{"compound": "TiHfWC3", "space_group": "Imm2", "method": "HSE06", "calculated band gap [eV]": 0.00}
{"compound": "3R-copper indium oxide", "system": "-0.5% [0001] uniaxial strain", "method": "HSE06", "calculated band gap [eV]": 1.71}